Simulation summary

Neutral interstitial La in LaRuCoB₂ (lanthanum ruthenium cobalt boride) in I4̄m2, No. 119 (25 atoms per supercell, pure elements as reference) was studied in r²SCAN, where its energy of formation equals 4.36 eV. A neutral Ru antisite on the Co site (next to 9 Co and 3 Ru) in intermetallic RuCo₂Ni in P3m1, No. 156 (36 atoms per supercell, pure elements as reference) was studied in r²SCAN, where its energy of formation equals 0.16 eV. Neutral interstitial Ge in HfNiGe₂ (hafnium nickel germanide) in P4/nmm, No. 129 (32 atoms per supercell, pure elements as reference) was studied in N12 (remark: doubtful: it includes the strain energy of another functional's geometry), where its energy of formation equals 2.10 eV. Within PET-OMat-S (machine-learned potential), neutral interstitial Zn in intermetallic La₂PdZn₄Ga₃ in P4̄m2, No. 115 (30 atoms per supercell, pure elements as reference) is found to have an energy of formation of 1.01 eV.